| formula | case | method | remark | shortest B-N distance from the solute [Å] | Bader charge on the B solute atom [e] | site volume of the B solute from Voronoi tessellation [Å³] |
|---|---|---|---|---|---|---|
| B at the coincidence interface of Ru(0001) with β-Si3N4(0001) | most stable site, one solute atom per 1.58 nm², matched at 25:3 surface cells, rotated by 30°, Si3N4 strained by 2.6% and 2.6% | r2SCAN | an idealized interface, with no sites tried inside the Si3N4 | 1.43 | 0.79 | 10.9 |